First-principles data

crystal & space group & functional & remark & transverse sound velocity v$_{t}$ of the polycrystalline aggregate [km/s] & θ$_{D}$ from elastic constants [K] \\
\hline
BaCaSe2 & P4/mmm & DFT-r2SCAN & - & 2.490 & 258.9 \\
intermetallic Mg$_{2}$Mn$_{2}$Ti & No. 139 & DFT-PBEsol & doubtful & 3.522 & 462.5 \\
PbSeSn$_{2}$Te$_{3}$Zn & No. 38 & PET-MAD-S 1.6 (machine-learned potential) & - & 1.431 & 149.7 \\
ordered InTe$_{0.75}$S$_{0.25}$ & No. 6 & PET-MAD-S 1.6 (machine-learned potential) & doubtful: it relaxed to a cell whose proportions differ from the given one's by over 8% & 1.647 & 173.1 \\